DFT results

Q: What does r2SCAN+rVV10 give for initially bare rutile TiO2(110), after adsorbing 3.5 HCl per nm² (1.15 nm² cell) (remark: a rebuilt layer, which a real surface needn't reach; from a provisional projection; sensitive to the slab's thickness)?
A: The mean ICOHP per Cl–Ti bond, added Cl with 1 Ti neighbours is -3.73 eV and the ICOBI-derived mean bond order of Cl–Ti bonds formed by added Cl having 1 Ti in the first coordination shell is 0.74.